Compound	Symmetry	Case	Method	Average volume per atom [A^3/atom]
cubic Cr-Ru-Pd compound Cr6RuPd	Pm-3	-	MACE-MPA-0 (machine-learned potential)	12.4
trigonal CsPbInCl6 (cesium lead indium chloride)	P312	-	MACE-MPA-0 (machine-learned potential)	39.7
AgAl2S4	P-42m	+0.5% biaxial strain in the (001) plane	PET-OMat-S (machine-learned potential)	22.6
spinel ZnGa2O4	Fd-3m	-	AM05	10.4